DFT results

- Ca2LaZn2Ga2 (R-3m), (11-20) surface, 8.8 Å film: PBEsol surface energy per unit area 1.1 J/m²